First-principles data

At the HISS level, orthorhombic FeCo (space group No. 38) (remark: doubtful: it relaxed to a cell whose proportions differ from the given one's by over 8%) shows a net moment of 2.51 μB/atom. In experiments on FeCo (Pm-3m), the saturation moment per atom is 2.5 μB (0 K).